DFT results

an NbOI2-type monolayer of TiOCl2, in a form with the cell's two metals shifted opposite ways, on the polar form's lattice by r2SCAN+rVV10 (remark: not checked against measurements) → total energy minus that of the polar form -2.05 meV per 8-atom cell
NbOI2-type NbOF2 monolayer, with no polar displacement, on the polar form's lattice by r2SCAN+rVV10 (remark: not checked against measurements) → total energy minus that of the polar form 9.97 meV per 8-atom cell
NbOI2-type TaOCl2 monolayer, high-symmetry nonpolar form, relaxed lattice by r2SCAN+rVV10 (remark: not checked against measurements; it has no polar well) → total energy minus that of the polar form 0.0 meV per 8-atom cell
NbOI2-type monolayer TaOClBr oriented with Cl above and Br below, with no polar displacement, on the polar form's lattice by LDA (remark: not checked against measurements; it has no polar well) → total energy minus that of the polar form 0.01 meV per 8-atom cell